Calculated properties

Compound, Case, Theory, Remark, Result
SiH4 on a-SiO2 with 2.1 Me3SiO and 2.1 OH per nm², "coverage 0.69 per nm², intact", ωB97M-V//r2SCAN+rVV10, "not checked against measurements; distant slab atoms move, so it may depend on the cell's size; one small patch, and a learned potential made the glass; the surface is metastable, as it has a lower form", "electronic adsorption energy ΔE_ads, exothermic negative -0.39 eV"
"benzene adsorbed on hydroxylated anatase TiO2(001), with 4.7 terminal OH per nm²", "coverage 0.78 per nm², intact", HSE06-D3//r2SCAN+rVV10, not checked against measurements; the real surface's reconstruction is left out, "electronic adsorption energy ΔE_ads, exothermic negative -0.70 eV"
CH3NCCH2 adsorbed on Ru(10-11), -, optB88-vdW//rev-vdW-DF2, the same calculation in rev-vdW-DF2 missed its lab check, "adsorbate binding energy (negative = attractive) -3.41 eV; E_form (ref. CH4(g), NH3(g), H2(g)) 1.62 eV"
SiHCl3 on clean β-Ga2O3(010), "coverage 0.73 per nm², intact", r2SCAN+rVV10, "not checked against measurements; the surface is metastable, as it has a lower form; at best metastable, as a reacted form is lower in r2SCAN+rVV10", "electronic adsorption energy ΔE_ads, exothermic negative -2.04 eV"
TMGa on the bare GaN(10-10) surface, "coverage 1.01 per nm², intact", HSE06-D3//r2SCAN+rVV10, "not checked against measurements; at best metastable, as a reacted form is lower in r2SCAN+rVV10", "electronic adsorption energy ΔE_ads, exothermic negative -1.79 eV"
"Si2H6* on the Si-terminated RhSi(011) surface (MnP structure type, axes b < a < c)", -, optB88-vdW//rev-vdW-DF2, "the same calculation in rev-vdW-DF2 missed its lab check; some starts fell apart, so it may be short-lived", adsorbate binding energy (negative = attractive) -0.75 eV; formation energy with SiH4(g) and H2(g) as reference states -0.61 eV
"MoCl5/monolayer MoS2, freestanding", "coverage 0.72 per nm², intact", RPBE-D3//r2SCAN+rVV10, not checked against measurements, "electronic adsorption energy ΔE_ads, exothermic negative -0.57 eV"
"RuO4 adsorbed on Ir(111), with a quarter layer of O in fcc hollows (2×2)", "coverage 0.98 per nm², intact", r2SCAN+rVV10, not checked against measurements; a bond of the surface opens, "electronic adsorption energy ΔE_ads, exothermic negative -2.50 eV"